First-principles data

formula	space group	theory	bulk modulus [GPa]
TiNiAs	Pnma	r²SCAN	177
orthorhombic BaCu$_{2}$Se$_{2}$	-	r2SCAN+rVV10	67
LiTi$_{2}$O$_{4}$	C2/m	r²SCAN	170
ZnAl$_{2}$GeN$_{4}$	I-42m	r2SCAN+rVV10	203
ErAuGe	P63mc	r²SCAN	106
Mo$_{31}$SbO$_{48}$	R3	r2SCAN+U	194
ordered GaSb$_{0.75}$As$_{0.25}$	P-43m	r2SCAN+rVV10	59
Gd$_{8}$Lu$_{7}$GaO$_{24}$	P-1	r²SCAN	162
Nb$_{2}$Sb$_{4}$O$_{15}$	P2$_{1}$	r²SCAN	56
La3InTe6	Cmc21	r²SCAN	37
V$_{5}$Mn$_{4}$Os	P4/mmm	r²SCAN	111
Sc$_{3}$SiTe$_{2}$	P-3m1	r2SCAN+rVV10	70
V$_{5}$Al$_{4}$	I4/mmm	r²SCAN	130
TlCrF$_{4}$	C2/c	r2SCAN+U	45
GeAsTe$_{3}$	R-3	r2SCAN+rVV10	28
PtSb$_{15}$Si$_{16}$Te$_{48}$	P1	r2SCAN+rVV10	25